Simulation summary

Task: estimate the hybrid DFT (HSE06) result for TlHg2AlBr4 in P1, no. 1.
Answer: calculated least direct gap 2.73 eV, calculated band gap with spin-orbit coupling 2.35 eV and calculated least direct gap with spin-orbit coupling 2.49 eV

Q: What does DFT (r2SCAN) give for PaCuPO in P4/nmm, no. 129?
A: The field gradient Vzz (O) is 1.01 ×10²¹ V/m², the field gradient's asymmetry (O) is 0.00, the quadrupole coupling size (O) is 0.627 MHz and the highest NQR line (O) is 0.188 MHz.

Q: What does DFT (r2SCAN) give for Cu2Si in Cm, no. 8?
A: The plasma frequency is 5.70 eV, the rms Fermi velocity is 7.81 ×10⁵ m/s, the resistivity times mean free path is 13.0 ×10⁻¹⁶ Ω m², the lowest plasma frequency is 5.60 eV, the highest plasma frequency is 5.89 eV and the resistivity times mean free path along best axis is 12.5 ×10⁻¹⁶ Ω m².

Q: What does DFT (r2SCAN) give for Sr2PtRhN2 in Pmmm, no. 47?
A: The elastic constant (C44) is 36.6 GPa, the elastic constant (C55) is 32.4 GPa and the elastic constant (C66) is 26.5 GPa.